| Formula | Space group | Method | Result |
|---|---|---|---|
| La<sub>8</sub>In | I4/mmm | r²SCAN | magnetic moment per atom 0.03 μB/atom |
| orthorhombic PbNi11Zr36N12 | Pmm2 | r²SCAN | shear modulus μ 82 GPa; elastic modulus (E) 211 GPa |